r2SCAN+rVV10 gives Ba2CaLaS4 in No. 10 a main component Vzz of the EFG tensor at Ca of 0.56 ×10²¹ V/m², an EFG asymmetry parameter η at the Ca site of 0.53, a magnitude of the Ca quadrupole coupling constant of 0.551 MHz, a highest Ca NQR frequency of 0.115 MHz, a main component Vzz of the EFG tensor at La of 3.75 ×10²¹ V/m² and an EFG asymmetry parameter η at the La site of 0.38.
r2SCAN predicts that Ti4Ta2Sn3C3 in No. 15 has a Ti 3d projected DOS at the Fermi level (states/eV per Ti atom) of 0.86, a Ta 5d projected DOS at the Fermi level (states/eV per Ta atom) of 0.66, a Sn 5s projected DOS at the Fermi level (states/eV per Sn atom) of 0.034, a Sn 5p projected DOS at the Fermi level (states/eV per Sn atom) of 0.20 and a C 2p projected DOS at the Fermi level (states/eV per C atom) of 0.063.